DFT results

YGaO3 (R-3c, No. 167) | GGA-PBE | volume 11.4 Å³/atom
HfSiC2 (P3m1, No. 156), Ga at the Si position (site 1 of 2), 1 in 8 | r²SCAN | lattice constant a 3.338 Å | lattice constant c 10.97 Å | mean distance from the doped site to its 4 nearest neighbours 2.082 Å | change in volume per atom 1.102 %
BaAg2As2 (I4/mmm), neutral As vacancy, 25-atom cell, from the pure elements | GGA-PBE | defect formation energy 0.92 eV
TiSnS4 (P2/m, No. 10), isolated sheet, 1 layer | PBE+D3(BJ) | electron affinity 6.29 eV
Sr6AlGaN6 (P-6, No. 174), neutral missing N atom (next to 1 Ga), 28-atom cell | GGA-PBE (remark: doubtful: the moment doesn't fit the electron count, so bands are partly filled on this k-mesh) | net spin moment of the cell 0.778 μB | largest spin moment on one atom 0.028 μB
Cs2NaScF6 (Fm-3m, No. 225), (110) slab, 6.1 Å film | LDA | ionization energy 7.96 eV
3R-molybdenum diselenide, isolated sheet, 3 layers | r²SCAN | mean electron mass 0.66 m_e
Sb4Se3Te3 (C2/m), sheet, 2 layers | PBE+D3(BJ) | electron affinity 4.57 eV
SnPtS4 (P2/m, No. 10), isolated sheet, 3 layers | LDA | ionization energy 6.18 eV
Ga2NP (P3m1) | GGA-PBEsol | volume 15.5 Å³/atom
platinum(II) sulfide (P42/mmc, No. 131), (101) slab, 9.0 Å film | GGA-PBE | computed smallest direct gap 0.572 eV; vs measured: bulk PtS (P42/mmc): band gap = 0.64 eV (thermal gap)
Ba3SrCl8 (Pm-3m) | LDA | longitudinal speed of sound in a polycrystal 4.092 km/s | transverse speed of sound in a polycrystal 1.988 km/s | elastic Debye temperature 215.7 K